Compound & Symmetry & Theory & Strongest IR peak position [cm⁻¹] & Intensity of the strongest IR band [km/mol] & sum of IR intensities [km/mol] & Maximum polar-mode LO frequency ωLO [cm⁻¹] \\
\hline
half-Heusler TiIrAs & F-43m & r²SCAN & 257 & 747 & 1180 & 290 \\
γ-tantalum oxide nitride & - & r²SCAN & 500 & 1981 & 8220 & 1038 \\
Ba6SnNb4O18 & R-3m & r²SCAN & 228 & 6936 & 34417 & 853 \\
CuMnP2O7 & C2 & r2SCAN+U and HSE06 & 1028 & 2291 & 9463 & 1214 \\
IrP3O9 & P-1, no. 2 & r²SCAN & 1171 & 2187 & 10827 & 1274 \\
laurionite-type barium hydroxide iodide & - & r2SCAN+rVV10 and r2SCAN & 493 & 345 & 1192 & 3762 \\
zinc diselenite & C2/c, no. 15 & r²SCAN & 528 & 1548 & 4855 & 910 \\
cesium tetrachloroplatinate(II) & P4/mmm, no. 123 & r2SCAN+rVV10 and r2SCAN & 306 & 160 & 328 & 316 \\